Si vacancy with added 4 H near the interface of SiO2 on 4H-SiC(11-20), d = 2.3 Å into 4H-SiC from interface 1
functional: HSE
remark: one site in one model; the defect moves or rebonds away from this site; its rebonding leaves an atom further out short of a bond; not checked against measurements
binding energy (positive if bound) relative to 4 separate atoms of interstitial H 6.8 Å into the 4H-SiC (Fermi level at the VBM of 4H-SiC): 5.08 eV
binding energy (positive if bound) relative to 4 separate atoms of interstitial H 6.8 Å into the 4H-SiC (Fermi level at mid-gap of 4H-SiC): 14.02 eV